Computed values

[r²SCAN0] LiRaF3 [Pm-3m, #221]: E_f = -3.81 eV/atom
[r²SCAN+rVV10] TlAlCr2O8 [C2/m, #12]: E_f = -2.07 eV/atom